Simulation summary

$\mathrm{Au_{Ge}}$ in germanium (Ge) (at the measured lattice, charge -2, spin 1/2, about Cs symmetry, nucleus: Ge with 4 Ge at 2.45 to 2.46 Å, 4.05 Å from the atom with the most spin, mean of 2 alike) was studied in HSE06 (remark: sensitive to the k-mesh; the isotropic part lacks core polarization), where its isotropic ⁷³Ge hyperfine coupling a equals -11.0 MHz and its axial ⁷³Ge hyperfine coupling b (A∥ = a + 2b) equals -1.88 MHz. Within PBEsol on HSE06 geometries, the $\mathrm{Hf_{Ge}}$-$\mathrm{V_{O}}$ complex in quartz-type germania (charge +1, spin 1/2, about C1 symmetry, nucleus: Ge with 3 O at 1.77 to 1.78 Å, with the most spin) (remark: this charge is never the stable one; the isotropic part lacks core polarization) is found to have an isotropic ⁷³Ge hyperfine coupling a of -602 MHz and an axial ⁷³Ge hyperfine coupling b (A∥ = a + 2b) of -19.3 MHz. Within PBEsol on HSE06 geometries, an interstitial vanadium atom in zinc-blende Si$_{0.5}$Ge$_{0.5}$ (an ordered alloy, charge +1, spin 2, about Td symmetry, nucleus: Ge with 4 Si at 2.38 to 2.40 Å, 4.89 Å from the atom with the most spin, mean of 4 alike) (remark: the ground state is unsure; not a gapped ground state in this method; the isotropic part lacks core polarization) is found to have an isotropic ⁷³Ge hyperfine coupling a of -2.93 MHz and an axial ⁷³Ge hyperfine coupling b (A∥ = a + 2b) of -0.26 MHz.